DFT results

- O4PtV [Cmmm, No. 65]: r²SCAN+U magnetic moment 0.0 μB/atom
- Ga2SiTe [I-42d, No. 122]: HSE magnetic moment 0.0 μB/atom
- Ir7Ni6 [R-3m, No. 166]: r²SCAN magnetic moment 0.0 μB/atom
- GeLi2O4Zn [Pc, No. 7]: r²SCAN magnetic moment 0.0 μB/atom
- Fe15O16 [P1]: r²SCAN+U magnetic moment 0.1 μB/atom
- GeNiSb [P21/c, No. 14]: r²SCAN+rVV10 magnetic moment 0.0 μB/atom
- idealized high-cristobalite GaO4P: GGA-PBEsol magnetic moment 0.0 μB/atom
- AgCu2SbSe4 [I-4]: r²SCAN magnetic moment 0.0 μB/atom